DFT results

1. a Ga vacancy with added 2 H near the interface of Al2O3 on As-terminated In0.5Ga0.5As(001), 5.4 Å into the In0.5Ga0.5As from interface 1, the upper As-terminated (001) face of In0.5Ga0.5As against Al2O3: HISS (remark: one site in one model; not checked against measurements) binding energy (positive if bound) relative to 2 free H atoms (charge -1 before and after) 6.04 eV, binding energy (positive if bound) relative to 2 free H atoms (Fermi level at the CBM of In0.5Ga0.5As) 5.81 eV
2. S vacancy with 2 H atoms added near the interface between amorphous HfO2 and monolayer WS2, 1.5 Å into the monolayer WS2 from interface 1: r2SCAN+rVV10 (remark: one site in one model; its depth differs with its charge; not checked against measurements) binding energy (positive if bound) relative to 2 free H atoms (charge 0 before and after) 5.43 eV
3. oxygen vacancy with 2 incorporated hydrogen atoms near the interface of amorphous La2O3 on amorphous HfO2, 0.5 Å into the amorphous HfO2 from interface 1: HSE06 (remark: one site in one model; a lower structure may be missing; includes a wider rearrangement of the stack; not checked against measurements) binding energy (positive if bound) relative to 2 free H atoms (charge +2 before and after) 5.54 eV, binding energy (positive if bound) relative to 2 free H atoms (Fermi level at mid-gap of amorphous La2O3) 5.54 eV
4. V_O carrying 2 extra H atoms near the Al2O3/GaN(0001) heterointerface, 0.8 Å into the amorphous Al2O3 from interface 1, the Ga face, (0001), of GaN against Al2O3: r2SCAN (remark: one site in one model; a lower structure may be missing; the passivant doesn't stay bonded at the defect; a nearby site is lower; a lower state of another sort isn't counted; not checked against measurements) binding energy (positive if bound) relative to 2 free H atoms (Fermi level at the VBM of GaN) 5.42 eV
5. Ga-site vacancy with 2 H atoms added, near the interface of Al2SiO5 on (0001) GaN, 3.5 Å into the GaN from interface 1, the Ga face, (0001), of GaN against Al2SiO5: r2SCAN (remark: one site in one model; includes a wider rearrangement of the stack; a broken-symmetry spin state; not checked against measurements) binding energy (positive if bound) relative to 2 free H atoms (charge +1 before and after) 8.25 eV
6. Zn vacancy with added 2 H near the interface of amorphous Al2O3 on ZnO(11-20), 2.3 Å into the ZnO from interface 1: HSE06 (remark: one site in one model; the defect moves or rebonds away from this site; not checked against measurements) binding energy (positive if bound) relative to 2 free H atoms (charge +2 before and after) 9.95 eV, binding energy (positive if bound) relative to 2 free H atoms (Fermi level at the VBM of ZnO) 9.95 eV
7. Ga vacancy with added 2 H near the interface of Si3N4 on the polar faces of Al0.25Ga0.75N, 3.2 Å into the Al0.25Ga0.75N from interface 1, the metal face, (0001), of Al0.25Ga0.75N against Si3N4: r2SCAN (remark: one site in one model; the defect moves or rebonds away from this site; not checked against measurements) binding energy (positive if bound) relative to 2 free H atoms (Fermi level at the VBM of Al0.25Ga0.75N) 8.66 eV